With PET-OMat-S (machine-learned potential), we obtain for a LaNi2SbN(100) slab (Cmcm) (3.8 Å thick film) a surface energy of 0.90 J m-2.

Calculations on NbWC2 (Imm2) with LDA yield a density of states within about 0.4 eV of the Fermi energy of 0.521 states/eV per atom.

With r²SCAN, we obtain for the (11-20) surface of La2NiCuGe2 (P-6m2) (4.2 Å film) an E_vac − E_F of 3.69 eV.

Calculations on a neutral Ni-on-Ge antisite in La2Ni2GeSi (P4mm) (24-atom cell) with MVS yield a density of states within about 0.4 eV of the Fermi energy of 0.800 states/eV per atom.

Calculations on antimony substituting for palladium in Pd3In (Pm-3m) (site fraction 1/24) with TM (remark: doubtful: it includes the strain energy of another functional's geometry) yield a substitution energy of -1.20 eV.

With r²SCAN, we obtain for ordered Hg0.5Zn0.5Te (I-42d) an elastic stiffness c44 of 26.38 GPa, a ν_VRH of 0.313, an aggregate compressional wave velocity V_P of 3.207 km/s, a transverse acoustic velocity v_T in polycrystalline form of 1.674 km/s and a θ_D from elastic constants of 176.3 K.

With r2SCAN+D4, we obtain for a 2D form of Al2S2Se (C2/m) (thickness of 2 layers) an E_vac − E_CBM of 3.49 eV.

Calculations on strontium substituting for lanthanum in Cs3LaI6 (P4_2/m) (site fraction 1/4) with HSE06 yield a computed maximum gap around the Fermi energy of 4.102 eV, a computed HOMO-LUMO gap of 0.064 eV, a total spin magnetic moment of the cell of 1 μ_B and a largest atomic spin magnetic moment of 0.220 μ_B.

With HSE06, we obtain for lead substituting for niobium in δ′-NbN (P6_3/mmc) (site fraction 1/18) (remark: doubtful: it includes the strain energy of another functional's geometry) a substitution energy of 7.20 eV.

With r²SCAN, we obtain for molybdenum substituting for zirconium in zircon (ZrSiO4) (site fraction 1/6) a unit cell dimension a of 6.599 Å, a c-axis length of 5.990 Å, a mean dopant-site bond length (CN = 8) of 2.189 Å and a change in cell volume per atom of -0.720 %.

With BEEF-vdW, we obtain for a neutral potassium vacancy in KScSeTe (R3m) (pure-element reservoirs, 28-atom supercell) (remark: doubtful: it includes the strain energy of another functional's geometry) an E_form of 2.10 eV.

Calculations on a 2D form of WReS4 with HSE06 yield an E_vac − E_CBM of 5.64 eV.

With SevenNet-l3i5 (machine-learned potential), we obtain for an InB4Sb5(100) slab (Imm2) (5.6 Å thick film) a surface energy of 0.38 J m-2.

Calculations on a ZrTa2NbN4(11-20) slab (P-6m2) (4.5 Å thick film) with HSE06 (remark: doubtful: it includes the strain energy of another functional's geometry) yield a surface energy of 2.65 J m-2.

Calculations on a NbCo6Al5(010) slab (Cmmm) (12.2 Å thick film) with HSE06 yield a magnetic moment per atom of 0.40 μ_B/atom.

Calculations on a (001) film of RbTiSe2 (about 8 Å thick (on the ordered crystal's own axes), with Te for the outermost Se) with HSE06 yield a valence band maximum below the vacuum level of 5.23 eV.